Computed values

Formula	Space group	Case	Method	Remark	Result
antifluorite Mg2Ge	Fm-3m	neutral Mg vacancy, 24-atom cell, Ge-rich	DFT (r2SCAN)	doubtful	energy of formation 1.40 eV
In₃TeSeS	Cm	-	PBE+D3(BJ)	-	m_e* 0.09 m0
LaGe₂NbO₈	I-4m2	-	DFT-LDA	doubtful	m_e* 2.34 m0
ordered Al₀.₇₅Ga₀.₂₅N	P3m1	-	DFT (PBEsol)	doubtful: the cell and its end members may not have kept one structure	alloy formation enthalpy from the P63mc parent compounds AlN and GaN 5.208 meV per atom